Calculated properties

Compound; Symmetry; System; Theory; Remark; Result
anatase TiO2; I41/amd; N on O's site next to N on O's site, charge +2, Ci but nearly C2h symmetry, local vibrational mode: the only one, mainly a stretch of N-N; DFT-r2SCAN; -; "kinetic energy distribution (KED) fraction for one of the two N atoms in the defect 0.50; fraction of the mode's kinetic energy on the other of the two defect N atoms 0.50; vibration angle from the c-axis for the other defect N atom 44 degrees"
BCl3 adsorbate on hydroxylated α-phase Al2O3(1-102) with surface densities of 4.1 nm⁻² terminal OH and 4.1 nm⁻² bridging OH; -; non-dissociative adsorption, θ = 0.82 nm⁻²; r²SCAN+rVV10; not checked against measurements; ΔE_ads (negative means binding) -1.89 eV
elementary step SiH2I2(ads) → SiH2I(ads) + I(ads) on CH2CHCH2-precovered (2.9 nm⁻²) δ-Ni2Si(100) with Ni termination, indexed in the b < a < c setting; -; surface cell area 1.05 nm²; rev-vdW-DF2; "this method missed its lab check on clean surfaces' barriers; the layer rearranges into a higher form than its reference, and a lower one may exist; it may split as it lands; the barrier may be too high, as the path starts above the reactants' lowest state; the saddle has no imaginary mode on a rigid slab; the barrier may be too low, as DFT didn't follow the whole path"; activation energy (Ea) relative to the adsorbed reactant state 0.88 eV
O diffusion along the Σ7 (0001) twist grain boundary in hcp Ru; -; -; DFT-PBEsol; the same calculation in r2SCAN missed its lab check; "Arrhenius activation energy for diffusion along [3-1-20], including any point-defect formation term 1.39 eV; Arrhenius activation energy for diffusion along [-15-40], including any point-defect formation term 1.39 eV; change in diffusion activation energy from bulk to boundary (direction of lowest activation energy) 0.36 eV; Qgb,min − Q_bulk + E_seg -0.96 eV"
gas-phase dissociative electron attachment e⁻ + Cr(CO)4(SMe2) → Cr(CO)4⁻ + Me2S; -; -; ωB97M-V//ωB97X-D3(BJ); not checked against measurements; reaction threshold energy from thermochemistry at 0 K -0.11 eV
α-cristobalite SiO2(101) with 4.9 single silanols per nm²; -; band of the O-H stretch of OH bonded to Si (one mode per cell) at the reacting site before the step Ga-O-H* + HfCl4 → Ga-O-HfCl3* + HCl (earlier: GaMe3 binds at O-H and loses Me as CH4, then H2O replaces the grafted group's Me with OH, releasing CH4 (twice)), 1.6 nm² cell; r²SCAN+rVV10; -; "avg. bond length (stretching bonds) 0.962 Å; Cartesian spring constant between the bonded atoms along the internuclear axis 49.9 eV/Å²"
a-HfO2 (6.7 OH/nm²); -; Si atom (bonded to O and 3 C) of intact adsorbed SiMe3(OH), θ = 0.84 nm⁻²; HSE06 ΔSCF on r²SCAN+rVV10 geometries; "its lab check passed, but had no case like this; one small patch, and a learned potential made the glass"; Si 2p3/2 core ionization energy (relative to the vacuum level of the surface with no adsorbate, calibrated using one experimental peak) 105.82 eV
interstitial O in the subsurface of Co/Si-terminated CoSi2(110); -; least strongly bound atom of the O adlayer (4.9 nm⁻², 4 per cell), lowest-energy site at a depth of up to 2.15 Å, other adatoms remaining on the surface; r²SCAN+rVV10 on rescaled rev-vdW-DF2 geometries; "the same calculation in rev-vdW-DF2 missed its lab check on pure metals; a whole plane shifted sideways, so it may depend on the slab's size"; ΔE relative to on-surface O 2.24 eV
bare InP(110); -; "C atom (in C2H6N; bonded to 3 H and N; one of 2 alike) of reacted Sn(NMe2)4 (split into C6H18N3Sn (on In) and C2H6N (on P)), coverage 0.68 per nm²"; r²SCAN ΔSCF on r²SCAN+rVV10 geometries; "its lab check passed, but had no case like this; other products may be lower"; C 1s core ionization energy (relative to the vacuum level of the surface with no adsorbate, calibrated using one experimental peak) 290.47 eV
In vacancy near the interface of Al2O3 on In-terminated InP(001); -; 1.2 Å into the InP from interface 1, the upper cation-terminated (001) face of InP against Al2O3, at a site bonded to 2 O + 2 P, Fermi level at the VBM of InP, against tetragonal In; DFT-r2SCAN; "one site in one model; the defect moves or rebonds away from this site; a charge may be bound only by the small cell; not checked against measurements"; "ΔEf, charge state +3 1.28 eV; ΔEf, charge state +2 1.67 eV"
gas-phase abstraction pathway from MoOCl4 + GeH3 to MoOCl3 + GeH3Cl; -; -; ωB97M-V//ωB97X-D3(BJ); this method missed its lab check on transition metals' reaction enthalpies; "ΔH of reaction at 298 K -229.3 kJ mol⁻¹; reaction free energy ΔG at 100 °C and 1 bar -240.3 kJ mol⁻¹; reaction free energy ΔG at 200 °C and 1 bar -242.8 kJ mol⁻¹; reaction free energy ΔG at 300 °C and 1 bar -245.2 kJ mol⁻¹; reaction free energy ΔG at 400 °C and 1 bar -247.5 kJ mol⁻¹"
InAlP2 (P-4m2) with Si on 3.12% of the Al sites (3.4×10²⁰ cm⁻³); -; ordered alloy, periodic array of neutral dopants, at the undoped r2SCAN lattice, no spin-orbit coupling; LAK on r²SCAN geometries; "not checked against measurements; the sampled k-points may miss some valleys"; Fermi energy measured from the bottom of the conduction band 0.147 eV
H2O2 adsorbed on Pt(111); -; -; RPBE//rev-vdW-DF2; "the same calculation in rev-vdW-DF2 missed its lab check; some starts fell apart, so it may be short-lived"; "binding energy to the surface (negative if bound) 0.05 eV; ΔE_form (ref. H2O(g) and H2(g)) 3.54 eV"
first transition state in the aqueous cleavage of the Si-Si bond of SiH(OSiH3)(SiH3)-SiH3 (a cluster model of silicon's native oxide) by HF2⁻ with NH4⁺; -; "3 further explicit waters, etchant at 1 mol/L, its parts already together, associative path; at this point: Si-F forms and 2 H transfers"; ωB97M-V/SMD//B3LYP-D4; -; "Wiberg bond order (WBO) of the silicon–silicon bond to the leaving group 0.96; intrinsic atomic orbital partial charge on the central silicon atom 0.66 e; leaving Si atom charge (IAO) 0.38 e; Wiberg bond order of the Si–F bond being formed 0.09"
amorphous In-Ga oxide (In:Ga = 2:1); -; "O atom (bonded to 2 In and 1 Ga; 3.64 Å from the defect) at interstitial H (charge +1; as a hydroxyl; nearest metals Ga at 2.3 Å, In at 2.4 Å, Ga at 2.6 Å, In at 3.0 Å and In at 3.4 Å)"; HSE06 on r²SCAN geometries; "such values missed their lab check; a learned potential made the glass"; ¹⁷O quadrupolar coupling constant C_Q 5.52 MHz
hydroxylated wurtzite ZnO(10-10), with 3.0 terminal OH, 3.0 bridging OH and 3.0 H2O per nm²; -; reaction O-H* + AlMe2(OiPr) → O-AlMe(OiPr)* + CH4 (first ligand exchange), 1.34 nm² cell; transition-state theory on r²SCAN+rVV10; this method missed its lab check on barriers; "log10 of the rate constant in s⁻¹ from the adsorbed state at 100 °C 3.3; log10 of the rate constant in s⁻¹ from the adsorbed state at 200 °C 5.3; log10 of the rate constant in s⁻¹ from the adsorbed state at 300 °C 6.6; log10 of the rate constant in s⁻¹ from the adsorbed state at 400 °C 7.5"